formula  space group  system  functional  remark  result
orthorhombic InPdSn  Amm2  -  PBE  doubtful  electronic DOS in a window of about ±0.2 eV centered on the Fermi energy 0.457 states/eV per atom
rhombohedral AgCuNi$_4$Sn$_2$  R-3m  (0001)-plane biaxial strain: +1.6%  r²SCAN  -  electronic DOS in a window of about ±0.2 eV centered on the Fermi energy 0.519 states/eV per atom; E$_{strain}$ 6.238 meV per atom; avg. in-plane stress (+ = tension) 4.523 GPa
C15 Laves phase BaPd$_2$  Fd-3m  (001)-plane biaxial strain: +0.8%  LDA  doubtful  electronic DOS in a window of about ±0.2 eV centered on the Fermi energy 0.234 states/eV per atom
hexagonal MnSe  P6$_3$/mmc  8 GPa  revPBE  not the ground state  electronic DOS in a window of about ±0.2 eV centered on the Fermi energy 0.675 states/eV per atom; average Fermi velocity 4.019 10⁵ m/s; spin polarisation in the vicinity of the Fermi level 1.94 %; maximum local spin moment 3.771 Bohr magnetons
ZrTiH2  Pmmm  +1% uniaxial strain along [010]  AM05  -  electronic DOS in a window of about ±0.2 eV centered on the Fermi energy 0.574 states/eV per atom; average Fermi velocity 2.897 10⁵ m/s; E$_{strain}$ 0.575 meV per atom; uniaxial stress σ (positive in tension) 1.289 GPa
YPt2PbP  P4/nmm  -  r²SCAN  -  electronic DOS in a window of about ±0.2 eV centered on the Fermi energy 0.383 states/eV per atom
HfVTiO6  P3m1  at 5 GPa  r²SCAN  -  electronic DOS in a window of about ±0.2 eV centered on the Fermi energy 0.269 states/eV per atom; spin polarisation in the vicinity of the Fermi level 100 %; maximum local spin moment 1.079 Bohr magnetons
D019 GaMn$_3$  P6$_3$/mmc  constrained to the Mn$_3$Sn lattice  PBE  doubtful  electronic DOS in a window of about ±0.2 eV centered on the Fermi energy 1.105 states/eV per atom; spin polarisation in the vicinity of the Fermi level 22.98 %
orthorhombic Ag$_3$In$_3$Sn$_2$  Pmm2  -  PBE  -  electronic DOS in a window of about ±0.2 eV centered on the Fermi energy 0.375 states/eV per atom
trigonal CaSb$_2$Zn$_2$  P-3m1  -  PBEsol+D3(BJ)  -  electronic DOS in a window of about ±0.2 eV centered on the Fermi energy 0.042 states/eV per atom
rock-salt InSb  Fm-3m  -  LDA  -  electronic DOS in a window of about ±0.2 eV centered on the Fermi energy 0.643 states/eV per atom; average Fermi velocity 9.959 10⁵ m/s
rhombohedral Ge$_4$MoTi$_3$  R3  constrained to the MoMn$_3$Ge$_4$ lattice  RPBE  -  electronic DOS in a window of about ±0.2 eV centered on the Fermi energy 0.655 states/eV per atom